DFT results

compound  space group  functional  result
CsLuCdTe₃  No. 63  r²SCAN+rVV10  hole mass in the heaviest direction 2.58 mₑ; holes' distance to the next band at their edge 0.12 eV; electrons' least distance to the next band, among the states near their edge 0.26 eV; holes' least distance to the next band, among the states near their edge 0.06 eV
CuGa5Se8  P-42m  r2SCAN meta-GGA  hole mass in the heaviest direction 15.63 mₑ; holes' distance to the next band at their edge 0.00 eV; electrons' least distance to the next band, among the states near their edge 0.60 eV; holes' least distance to the next band, among the states near their edge 0.00 eV; distance from the electrons' edge to the other spin's 0.00 eV; distance from the holes' edge to the other spin's 0.00 eV